Calculated properties

amorphous indium gallium zinc oxide with an atomic ratio of In:Ga:Zn = 2:1:1, O atom (bonded to 3 In at 2.09 to 2.12 Å), melt-quench model no. 3, without defects by r2SCAN (remark: such values missed their lab check; a learned potential made the glass) → C_Q(¹⁷O) 4.53 MHz, EFG asymmetry parameter η 0.15
amorphous indium gallium zinc oxide with an atomic ratio of In:Ga:Zn = 3:1:1, O atom (bonded to 4 In; 2.85 Å from the defect) at interstitial H (charge +1; as a hydroxyl; nearest metals Zn at 2.4 Å, Zn at 2.4 Å, In at 2.6 Å, Zn at 2.8 Å and Zn at 2.9 Å) by HSE06 on r2SCAN geometries (remark: such values missed their lab check; a learned potential made the glass) → C_Q(¹⁷O) 2.60 MHz